Compound; Space group; Case; experiment; Functional; Remark; Longitudinal sound velocity v_l (polycrystalline) [km/s]; S-wave velocity of the polycrystalline material [km/s]; Θ_D (elastic) [K]
V-Fe-Au compound VFeAu4; Cmmm; -; -; PBEsol; doubtful; 3.745; 1.642; 221.0
Ba-Cu-Zn compound BaCuZn3; Pm-3m; on the lattice of BaPtZn3; -; MACE-MPA-0 (machine-learned potential); -; 3.204; 1.834; 209.1
Nb6NiCu; Pm-3; -; -; SevenNet-l3i5 (machine-learned potential); -; 5.352; 2.413; 316.5
Li9NO3; Pm-3m; -; -; MACE-MPA-0+D3(BJ) (machine-learned potential); -; 9.885; 5.981; 984.2
Mg2ZnGeO4; C2/m; -; -; PBEsol; -; 7.002; 3.742; 569.6
Mo-Rh-Pd compound Mo6RhPd; Pm-3; -; -; MACE-MPA-0 (machine-learned potential); -; 5.886; 2.705; 363.6
Mn-Fe-Pt compound MnFe8Pt3; P2/m; -; -; r2SCAN; "not the ground state; doubtful: it relaxed to a cell whose proportions differ from the given one's by over 8%"; 4.632; 2.103; 298.1
titanium nitride; P-6m2; -; "TiN (B1, Fm-3m): Debye temperature 636 K (calorimetric, computed per mole of metal atoms only, low-temperature specific heat); TiN (Fm-3m): longitudinal speed of sound 9.4 km/s (Brillouin scattering), transverse speed of sound 5.72 km/s (Brillouin scattering)"; r2SCAN; -; 9.690; 5.724; 881.5
Fe3CoMn2; C2/m; -; -; PBEsol; doubtful; 6.696; 4.060; 612.9
Mg-Cr-Rh compound MgCrRh2; P4/mmm; -; -; r2SCAN; -; 5.506; 2.986; 410.0
CeS; Fm-3m; -; -; PET-OMat-S (machine-learned potential); -; 4.542; 2.569; 298.7
Cd-Y-Fe compound Cd3Y4Fe2; P2/m; -; -; r2SCAN; -; 3.854; 2.074; 241.0
Cs2NaBiBr6; Fm-3m; -; -; PET-MAD-S 1.6+D3(BJ) (machine-learned potential); -; 2.680; 1.506; 150.3
Hf-Cr-Mn compound Hf2CrMn; Fm-3m; -; -; SevenNet-l3i5 (machine-learned potential); -; 3.808; 1.137; 151.2
Al5PAs3Sb; C222; C2 order with 40% unlike pairs; -; PBEsol; -; 5.765; 3.232; 373.9
Rh-Ni compound RhNi7; Fm-3m; -; -; PET-OMat-S (machine-learned potential); -; 5.886; 3.174; 470.3
NbS; I41md; -; -; r2SCAN; -; 6.997; 3.919; 519.9
strontium tin oxide Sr6SnO8; Fm-3m; -; -; SevenNet-0 (machine-learned potential); -; 5.593; 3.184; 403.7
Fe-Rh-Al compound FeRhAl2; P4/mmm; on the lattice of FeCoAl2; -; PBEsol; -; 7.870; 4.421; 651.3
Nb-V-Co compound NbV4Co; F-43m; -; -; PET-OMat-S (machine-learned potential); -; 5.793; 2.675; 370.7
Nb-Ru-Co-Ga compound NbRuCoGa; F-43m; on the lattice of NbRuCoAl; -; PET-OMat-S (machine-learned potential); -; 5.489; 2.546; 352.4
Fe-Pd-Pt-Au compound FePdPtAu5; Pmm2; -; -; PBEsol; not the ground state; 3.607; 1.308; 176.0
antiperovskite Sr3SnO; -; -; -; PBEsol; -; 4.486; 2.789; 307.4
Fe-Ga compound Fe2Ga; P-3m1; -; -; PBEsol; -; 5.542; 2.700; 396.0
Fe-Hg compound Fe5Hg; Cmmm; -; -; PBEsol; -; 4.970; 2.502; 358.9
Mn-Ni compound Mn3Ni; Pm-3n; -; -; MEAM (force field); -; 5.520; 2.908; 419.5
V-Ru-Co compound V6RuCo; Pm-3; -; -; PET-OMat-S (machine-learned potential); -; 6.702; 3.498; 494.3
Ir-Rh-Co-Ni compound Ir2RhCo4Ni; P4/mmm; -; -; PBEsol; -; 5.667; 3.314; 482.6
lithium zirconium cobalt silicide LiZrCoSi; F-43m; on the lattice of LiZrIrSi; -; MACE-MPA-0+D3(BJ) (machine-learned potential); -; 5.783; 3.647; 490.7
La-Pt-Ag compound LaPt4Ag; F-43m; -; -; PET-OMat-S (machine-learned potential); -; 3.882; 1.978; 247.9
Sc-Cu compound ScCu; Pm-3m; on the lattice of ScAg; -; PET-OMAD-S (machine-learned potential); -; 4.387; 2.499; 308.2
Cs3PoF; Pm-3m; -; -; PET-MAD-S 1.6 (machine-learned potential); -; 2.498; 1.526; 146.5